PBEsol on r2SCAN geometries gives Au substituting for Ti (Au_{Ti}) in cubic RuTi in Pm-3m, cubic (remark: not checked against measurements; may not be converged with the cell's size) a heat of solution of gold (references: bulk Au and bulk Ti) of 2.17 eV.

r²SCAN gives a substitutional Y atom (Y_{Rh}) in cubic Rh in Fm-3m, cubic (remark: not checked against measurements) a solution energy of Y relative to bulk Y of -1.05 eV.

PBEsol on r2SCAN geometries predicts that interstitial Nb in Ta4N5 in I4/m (remark: not checked against measurements) has a solution energy of Nb relative to bulk Nb of 0.13 eV.

optB86b-vdW on r2SCAN geometries gives Cu on Ru's site in RuSi in Pm-3m (remark: not checked against measurements) a heat of solution of copper (references: bulk Cu and bulk Ru) of 2.44 eV.

PBE0-D3(BJ) on r2SCAN+rVV10 geometries predicts that one H2 molecule in WO3 glass (lowest-energy site in one cell, centered 2.89 Å from the nearest atom of the pristine glass, shortest contact H–O 2.65 Å) (remark: not checked against measurements; a learned potential made the glass; its cells are open ones, with large voids) has a binding energy of the dissolved species in the host (free gas as zero, negative if bound) of -0.14 eV.

RPBE on r2SCAN geometries predicts that interstitial Ag (Ag_{i}) in orthorhombic Ni2Si in Pnma, orthorhombic (remark: not checked against measurements; the whole cell distorts, so it may depend on the cell's size; it pushes an atom of Ni off its site) has a solution energy of Ag relative to bulk Ag of 4.27 eV.

r²SCAN predicts that W on Sc's site in ScAl in Pm-3m (rich limits set by the pure elements or spontaneous vacancies, ignoring other compounds) (remark: not checked against measurements) has a dissolution energy of W from bulk W (Sc-rich) of 2.39 eV and a dissolution energy of W from bulk W (Al-rich) of 1.40 eV.

r²SCAN gives W on Ta's site in Ta4N3 in I4/mmm (vacancy-ordered rock-salt structure, the lowest of the inequivalent sites) (remark: not checked against measurements; the ideal crystal is unstable in this method) a heat of solution of tungsten (references: bulk W and bulk Ta) of 1.50 eV.

optB86b-vdW on r2SCAN geometries gives Mo substituting for Ni (Mo_{Ni}) in cubic NiSi2 in Fm-3m, cubic (remark: not checked against measurements) a heat of solution of molybdenum (references: bulk Mo and bulk Ni) of 1.64 eV.

rev-vdW-DF2 on r2SCAN+rVV10 geometries gives one triplet O2 molecule in amorphous Hf2Si2O5N2 (at one cell's lowest site, centred 2.44 Å from the nearest atom of the undisturbed glass, closest contact O to O 2.64 Å) (remark: not checked against measurements; a learned potential made the glass; the search can miss sites where the gas takes an electron or reacts) a binding energy of the dissolved species in the host (free gas as zero, negative if bound) of 0.20 eV.

optB86b-vdW on r2SCAN geometries gives interstitial Be in TaB2 in P6/mmm (remark: not checked against measurements; it pushes an atom of B off its site) a solution energy of Be relative to bulk Be of 4.68 eV.

r²SCAN gives a single interstitial Pd atom in a-W64B20N16 (largest interstitial voids as initial sites, relaxed, arithmetic mean over sites) (remark: not checked against measurements; a learned potential made the glass) a solution energy referenced to bulk Pd of 0.78 eV.

optB86b-vdW on r2SCAN geometries predicts that Ir substituting for W (Ir_{W}) in trigonal W2C in P-31m, trigonal (remark: not checked against measurements) has a heat of solution of iridium (references: bulk Ir and bulk W) of 1.18 eV.

PBEsol on r2SCAN geometries gives Ni on Ru's site in Ru2Al3 in I4/mmm (remark: not checked against measurements) a heat of solution of nickel (references: bulk Ni and bulk Ru) of 0.24 eV.

r²SCAN gives Pd substituting for B (Pd_{B}) in hexagonal ZrB2 in P6/mmm, hexagonal (rich limits from the elemental reference phases or the onset of spontaneous vacancy formation, neglecting secondary compound phases) (remark: not checked against measurements; may not be converged with the cell's size) a dissolution energy of Pd from bulk Pd (Zr-rich) of 2.30 eV and a dissolution energy of Pd from bulk Pd (B-rich) of 3.90 eV.

r²SCAN predicts that Na substituting for Mo (Na_{Mo}) in hexagonal MoC in P-6m2, hexagonal (remark: not checked against measurements) has a heat of solution of sodium (references: bulk Na and bulk Mo) of 5.75 eV.